With PBEsol, we obtain for CoRh2Se2S2 in Imma an incompressibility of 143 GPa.